Calculated properties

1. ScSeCl (space group Pmmn, no. 59): MACE-MPA-0+D3(BJ) (machine-learned potential) lowest optical phonon at the zone centre (negative if imaginary) 78.37 cm⁻¹
2. NiCu3 (space group Pmm2): r2SCAN volume 11.2 Å³/atom
3. AgCuCl₆ (space group P312, no. 149): PET-MAD-S 1.6 (machine-learned potential) shear modulus (Hill average) 11.29 GPa, Young's modulus (Hill average) 30.83 GPa, elastic constant C11 51.44 GPa, elastic constant C12 32.46 GPa, elastic constant C13 27.96 GPa, elastic constant C33 66.25 GPa
4. CdZnSeTe (space group Pmm2, no. 25): PBEsol transverse speed of sound in a polycrystal 1.839 km/s, elastic Debye temperature 202.7 K
5. Ti₂GeN (space group R3̄m, no. 166): rev-vdW-DF2 computed band gap 0.00 eV
6. InGa₂BP₄ (space group Pm, no. 6): PBEsol energy relative to the Amm2 order -23.47 meV/atom
7. BaCaRuInO₆ (space group F4̄3m, no. 216): PBEsol (remark: not the ground state) magnetic moment 0.30 μB/atom
8. SrPdSb (space group P6₃/mmc, no. 194): r2SCAN density of states within about 0.2 eV of the Fermi level 0.823 states/eV per atom, shear modulus (Hill average) 20.94 GPa, Young's modulus (Hill average) 56.22 GPa, elastic constant C11 113.1 GPa, elastic constant C12 83.60 GPa, elastic constant C13 31.98 GPa
9. KCdCO₃F (space group P6̄m2, no. 187): PBEsol formation energy -1.77 eV/atom
10. C12H16CdN2O8 (space group C2/m): HSE06+D3(BJ) computed band gap 4.93 eV
11. Ca₂In (space group Pnma, no. 62), +2% biaxial strain in the (001) plane, other dimensions held: PET-MAD-S 1.6 (machine-learned potential) energy relative to the unstrained cell 5.031 meV/atom, mean in-plane stress, positive in tension 1.214 GPa
12. TaOBr₂I (space group C2/m, no. 12): MACE-MPA-0+D3(BJ) (machine-learned potential) bulk modulus 25 GPa
13. Kr (space group R-3m): r²SCAN+D3(BJ) onset of strong absorption (10 per μm) 8.734 eV, reflectance at 589 nm 3.396 %, refractive index at 589 nm 1.452, extinction coefficient at 589 nm 0.000, refractive index at 193 nm 1.564, extinction coefficient at 193 nm 0.000 [experimental value: Kr (solid, Fm-3m): refractive index 1.367 (at 589 nm, 67 K)]
14. Hf₄GaGeC₂ (space group P6̄m2, no. 187): PBEsol lowest optical phonon at the zone centre (negative if imaginary) 56.30 cm⁻¹
15. LuInO₃ (space group R3c, no. 161): HSE06 bulk modulus 166 GPa
16. MgScTi₄Ni₆ (space group I4/mmm, no. 139), -2.4% uniaxial strain along [110]: mBEEF density of states within about 0.4 eV of the Fermi level 0.905 states/eV per atom
17. V3ZrS3Se5 (space group Cm): rev-vdW-DF2 formation energy -0.94 eV/atom
18. Sn₂Si₄C₃Ge₃ (space group Pmm2, no. 25): PBEsol volume 17.1 Å³/atom
19. Mg₆Ni₂Ag (space group P3̄m1, no. 164): PBEsol+DMFT largest lasting moment of a d shell in the paramagnet 0.055 μB, largest instantaneous moment of a d shell 0.858 μB, mass enhancement of the quasiparticles 1.133
20. Tl₂YBiS₄ (space group Imma, no. 74): HSE06 density of states within about 0.4 eV of the Fermi level 0.203 states/eV per atom
21. honeycomb layered Na₃SbCo₂O₆, spins 120° spiral: PBEsol mean distance to the nearest neighbour 2.114 Å
22. C₃H₁₂AlN (space group R3m, no. 160): r²SCAN+D3(BJ)-ATM volume 9.3 Å³/atom
23. Re₂SSeTe₂ (space group R3m, no. 160): HSE06 (remark: doubtful: it includes the strain energy of another functional's geometry) formation energy -0.02 eV/atom
24. In₂NP (space group R3m, no. 160): MS2 density of states within about 0.2 eV of the Fermi level 0.106 states/eV per atom